{"formula": "hexagonal CuNi", "sg": "P-6m2", "xc": "PBEsol", "average volume per atom [Å³ per atom]": 11}
{"formula": "HgCd3S3Se", "sg": "P3m1", "xc": "PBEsol", "remark": "without LO-TO splitting", "ω_max(Γ) [1/cm]": 288}